Computed values

the transition state of the gas-phase abstraction RuCl4 + SiH3 → RuCl3 + SiH3Cl, doublet path | ωB97X-D3(BJ) | Ru-Cl distance (breaking bond): 2.17 Å | Ru-Cl Mayer bond order (breaking bond): 1.04 | Si-Cl distance (forming bond): 3.10 Å | Si-Cl Mayer bond order (forming bond): 0.10
gaseous RuClBr3⁺, doublet, cation of: tribromochlororuthenium | ωB97X-D3(BJ) | Ru-Cl distance: 2.116 Å | Ru-Br distance (center to ligand): 2.249 Å | Br-Ru-Br angle: 108 degrees | smallest Br-Ru-Cl angle: 108 degrees | largest Br-Ru-Cl angle: 113 degrees